[PBEsol ΔSCF on r2SCAN+rVV10 geometries] (101) face of alpha-cristobalite SiO2 carrying 4.9 hydroxyls per square nanometre as single silanols, C atom (in C9H24N3Zr; bonded to 2 H, N and C; one of 3 alike) of the adsorbed product of the step O-H* + Zr(NEtMe)4 → O-Zr(NEtMe)3* + HNEtMe, coverage 0.61 per nm² (remark: not checked against measurements; the product may have lower forms): core-level C 1s binding-energy shift (relative to C bonded to 2 H, N and C in gaseous Zr(NEtMe)4) = 0.05 eV